Simulation summary

When monoclinic HfZr2C2 in C2/c is calculated with DFT-r2SCAN, the color coordinate L* is 72, the colour parameter a* is 2, the CIELAB b* is 9 and the C* value in CIELAB color space is 9.
When triclinic C4H22Cl3O10Pr in P-1 is calculated with r2SCAN+rVV10, the average QTAIM atomic volume of Pr is 16.4 Å^3, the average QTAIM atomic volume of H is 3.1 Å^3, the average QTAIM atomic volume of C is 6.7 Å^3, the average QTAIM atomic volume of O is 16.2 Å^3 and the average QTAIM atomic volume of Cl is 32.3 Å^3.
When monoclinic Pd2Se3 in C2/m is calculated with DFT-r2SCAN, the Pd 4d orbital occupancy per atom is 8.9, the mean energy of the filled palladium 4d states measured from the Fermi level is -3.32 eV, the Se 4p orbital occupancy per atom is 4.3 and the mean energy of the filled selenium 4p states measured from the Fermi level is -3.57 eV.
When Rh2IrSn4 in C2/m is calculated with DFT-r2SCAN, the average QTAIM atomic volume of Rh is 19.7 Å^3, the average QTAIM atomic volume of Ir is 22.8 Å^3 and the average QTAIM atomic volume of Sn is 21.3 Å^3.
We ran DFT-r2SCAN on LiBa2AlSi2 in Ibam and found that its computed band gap is 0.0 eV.
We ran r2SCAN+rVV10 on HgGeSe in Pmn21 and found that its computed direct band gap with SOC is 1.03 eV.
We ran DFT-r2SCAN on orthorhombic Pd3AgZn4 in Pmmm and found that its formation energy from the elements is -0.4 eV atom⁻¹.
We ran DFT-HSE06 on rhombohedral NaAg2CeBr6 in R3 and found that its computed band gap is 3.5 eV.